chemisorbed oxygen on Cu/Ni(111) capped with one monolayer of Ni (+4.8% strain) | the mean of r2SCAN and BEEF-vdW (remark: may be unconverged) | work function at 1/4 ML relative to the clean surface 0.71 eV
chemisorbed oxygen on Pt/Re(0001) capped with one monolayer of Re (-3.8% strain) | r2SCAN (our DFT code) (remark: may be unconverged) | work function at 1/4 ML relative to the clean surface 0.01 eV
oxygen adsorbed on Ta(110) | r2SCAN (our DFT code) (remark: may be unconverged) | work function at 1/4 ML relative to the clean surface -0.32 eV
O/Al(1 ML)/Re(0001) | the mean of r2SCAN and BEEF-vdW (remark: may be unconverged) | work function at 1/4 ML relative to the clean surface 0.46 eV
atomic oxygen on the Re monolayer supported on Ru/Pd(111) at a strain of -4.9% | r2SCAN (our DFT code) (remark: may be unconverged) | work function at 1/4 ML relative to the clean surface 0.10 eV
oxygen adlayer on a Co(0001) slab strained by +3% | BEEF-vdW (Quantum ESPRESSO) (remark: may be unconverged) | work function at 1/4 ML relative to the clean surface 0.54 eV
oxygen adlayer on a Zn(0001) slab strained by -4.9% | r2SCAN (our DFT code) (remark: may be unconverged) | work function at 1/4 ML relative to the clean surface 1.26 eV
oxygen on a monolayer of Re on Ir on Pd(111) at -4.9% strain | r2SCAN (our DFT code) (remark: may be unconverged) | work function at 1/4 ML relative to the clean surface 0.01 eV
atomic oxygen on the Re monolayer supported on Co/Pd(111) at a strain of -4.9% | r2SCAN (our DFT code) (remark: may be unconverged) | work function at 1/4 ML relative to the clean surface 0.08 eV
atomic oxygen on the Ni monolayer supported on Cu/Ru(0001) at a strain of -4.9% | the mean of r2SCAN and BEEF-vdW (remark: may be unconverged) | work function at 1/4 ML relative to the clean surface 0.64 eV
oxygen on Hf(0001) at +1.5% strain | HSE06 (VASP, free layers: 2, layers: 6) (remark: may be unconverged) | work function at 1/4 ML relative to the clean surface -0.48 eV
O/Co(1 ML)/Cu/Ni(111) | BEEF-vdW (Quantum ESPRESSO) (remark: may be unconverged) | work function at 1/4 ML relative to the clean surface 0.63 eV